Simulation summary

AlN(10-10) with NH2 on every surface Al and H on every surface N, one per atom, reaction N-H* + MoO2Cl2 → N-MoO2Cl* + HCl (first ligand exchange), 0.93 nm² cell by r2SCAN+rVV10 => length of the new Mo-N bond in the product 1.93 Å
a-Si3N4 with 4.3 NH2/nm² and 4.3 NH/nm², reaction N-H* + MoCp2H2 → N-MoH(C5H5)2* + H2 (MoCp2H2 = bis(cyclopentadienyl)dihydridomolybdenum), 1.16 nm² cell by r2SCAN+rVV10 (remark: its edge-sharing tetrahedra may be unusually reactive; one patch of a glass that a learned potential made; the slab has a lower form) => length of the new Mo-N bond in the product 2.15 Å